First-principles data

| crystal | system | theory | remark | result |
|---|---|---|---|---|
| clean TiN(100) surface | surface Ti atom (bonded to 5 N, and to N of the adsorbate; 0.1 Å above the adsorbate-free surface's top heavy atom) beside intact adsorbed pyridine, surface coverage 0.86 nm⁻² | PBEsol ΔSCF on r2SCAN+rVV10 geometries | its lab check passed, but had no case like this; its calibration, in a metal, may not carry over | core-level Ti 2p3/2 binding energy (from the Fermi level, calibrated to one measured line) 455.05 eV |
| bare TiSi2 (001) substrate (C54 phase) | surface Ti atom (bonded to 8 Si, and to Br of the adsorbate; level with the adsorbate-free surface's top heavy atom) beside intact adsorbed HBr, surface coverage 0.64 nm⁻² | RPBE ΔSCF on r2SCAN+rVV10 geometries | its lab check passed, but had no case like this; the thin slab distorts; the surface is metastable, as it has a lower form; its calibration, in a metal, may not carry over; at best metastable, as a reacted form is lower | core-level Ti 2p3/2 binding energy (from the Fermi level, calibrated to one measured line) 453.86 eV |
| hydroxylated anatase TiO2(001) slab with 4.7 terminally bound OH per nm² of surface | surface Ti atom (bonded to 6 O; 1.5 Å below the adsorbate-free surface's top heavy atom) beside the adsorbed product of the step O-TiCl3* + H2O → O-TiCl2(OH)* + HCl (earlier: TiCl4 binds at O-H and loses Cl as HCl), surface coverage 0.78 nm⁻² | PBEsol ΔSCF on r2SCAN+rVV10 geometries | its lab check passed, but had no case like this; the real surface's full reconstruction is left out; its calibration, in a metal, may not carry over; the product may have lower forms; less sure for a transition metal in a compound | core-level Ti 2p3/2 binding energy (from the vacuum level of the adsorbate-free surface, calibrated to one measured line) 463.13 eV |
| MIM structure with a monoclinic HfO2(010) dielectric, TiN(001) electrodes and 3.7 × 10¹⁴ cm⁻² of excess O | Ti atom (bonded to 1 O at 2.00 Å and 5 N at 2.03 to 2.22 Å; in the electrode's outer plane) in a stack | PBEsol ΔSCF on r2SCAN geometries | atoms' shifts narrowly missed their lab check; one small model of the interface | core-level Ti 2p3/2 binding energy (from the Fermi level, calibrated to one measured line) 456.05 eV; core-level Ti 2p binding-energy shift (relative to the mean line inside the electrode) 0.62 eV; initial-state part of the Ti 2p shift (relative to the mean line inside the electrode) 0.66 eV; final-state (screening) part of the Ti 2p shift (relative to the mean line inside the electrode) -0.04 eV |